formula  case  method  d_H-Mo (new bond, product state) [Å]  d_O-Ge (new bond, product state) [Å]
Ge(100)-2×1:H, with a single H on every dimer atom  reaction Ge-H* + MoO2Cl2 → Ge-(MoO2Cl2·H)*, slab cell with a surface area of 1.28 nm²  r²SCAN+rVV10  1.70  1.83